PBE+D3 run on AlCl3 (C2/m) finished: electron effective mass m* = 1.08 m0